a-In–Ga–Zn–O with cation ratio In:Ga:Zn = 1:3:6, O atom (bonded to 1 In, 1 Ga and 1 Zn; 3.59 Å from the defect) at interstitial H (charge -1; as a hydroxyl; nearest metals Zn at 2.5 Å, Ga at 2.5 Å, In at 2.6 Å, Zn at 2.6 Å and Zn at 2.9 Å); r2SCAN (remark: such values missed their lab check; a learned potential made the glass; metals trap two of the electrons, and in HSE06 such forms are almost never as stable as charge +1; includes a lasting rearrangement of the glass); ¹⁷O quadrupolar coupling constant C_Q 4.28 MHz; EFG asymmetry parameter η 0.25
amorphous Ga2O3, O atom (bonded to 3 Ga; 1.52 Å from the defect) at interstitial H (charge +1; as a hydroxyl; nearest metals Ga at 2.2 Å, Ga at 2.3 Å, Ga at 2.6 Å, Ga at 2.9 Å and Ga at 2.9 Å); HSE06 on r²SCAN geometries (remark: such values missed their lab check; a learned potential made the glass; includes a lasting rearrangement of the glass); ¹⁷O quadrupolar coupling constant C_Q 4.75 MHz